First-principles data

| Crystal | Symmetry | System | Functional | Result |
|---|---|---|---|---|
| CaAg₂In | - | thin (101̄0)-oriented layer, thickness: approx. 8 Å, indexing: ordered cell, substitution: Cu for outermost Ag | GGA-PBEsol | mean distance to the nearest neighbour 2.650 Å; height between the outermost atoms 6.448 Å; distance from a replaced site to the nearest atom of the rest of the film 2.542 Å |
| VNiGa(112̄0) surface | P6̄m2 | 10.1 Å thick film | HSE | density of states within about 0.2 eV of the Fermi level 0.625 states/eV per atom |